Computed values

| formula | space group | method | mean Bader charge on silver atoms [e] | mean Bader charge on strontium atoms [e] | mean Bader charge on lead atoms [e] | mean Bader charge on chlorine atoms [e] |
|---|---|---|---|---|---|---|
| SrAg2PbCl6 | R-3 | r²SCAN+rVV10 | 0.60 | 1.63 | 1.35 | -0.70 |